Simulation summary

According to rev-vdW-DF2, the band of the Si-O stretch of OH bonded to Hf and Si (mixed with the bend of OH bonded to Si; motion of the slab's own bonds; 2 modes per cell) at the reacting site after the step O-HfCl3* + H2 → O-HfHCl2* + HCl (earlier: HfCl4 binds at O-H and loses Cl as HCl) on hydroxylated (101) face of α-cristobalite SiO2 with 4.9 OH nm⁻² present as single silanols (supercell cross-section 1.6 nm²) (remark: not checked against measurements; the product may have lower forms; less sure, as it couples to atoms that were held) has a surface-normal component of the infrared intensity per cell of 17 km/mol.